DFT results

Crystal; Case; Functional; Calculated VBM–CBM gap [eV]
PbBi2Te4; sheet, two layers, parallel, Te over a deeper Te; rev-vdW-DF2; 0.6